Computed values

LDA gives Cu3Pd2Y2 in C2/m (remark: doubtful: it includes the strain energy of another functional's geometry) a heat of formation of -0.47 eV atom⁻¹.

LDA gives the (100) surface plane of double perovskite strontium copper tungstate (thickness t = 8.0 Å) a density of states within about 0.2 eV of the Fermi energy of 0.371 states/eV per atom and a max. atomic spin moment ms of 0.002 Bohr magnetons.

GGA-PBEsol gives a platinum substitutional on silicon (Pt_Si) (6-fold site) in BaSi4O9 in P-6c2 (1 out of 8) a substitution energy E_sub of 7.22 eV.

r2SCAN+rVV10 predicts that an aluminum substitutional on germanium (Al_Ge) (8-fold site) in Pd25Ge9 in P-3 (1 out of 9) has a substitution energy E_sub of -0.61 eV.